Computed values

Crystal & Symmetry & Functional & Result \\
\hline
YGaInN3 & P3m1, No. 156 & DFT-PBEsol & Voigt–Reuss–Hill shear modulus 67.89 GPa; Hill-averaged Young's modulus 181.2 GPa; C11 296.9 GPa; C12 156.0 GPa; C13 97.41 GPa \\
ordered GeS1.5Se0.5 & P3m1, No. 156 & rev-vdW-DF2 & DOS within ~0.2 eV of E_F 0.168 states/eV per atom \\